First-principles data

compound  space group  theory  incompressibility [GPa]
Fe4ZnZr5  P4/mmm  r2SCAN meta-GGA  120